Simulation summary

CSn9 (space group No. 82) was studied in r²SCAN, where its volumetric mass density equals 5.913 g/cm3, its mean distance to the closest neighbouring atom equals 2.527 Å, its cell parameter a equals 9.831 Å and its lattice parameter c equals 6.279 Å.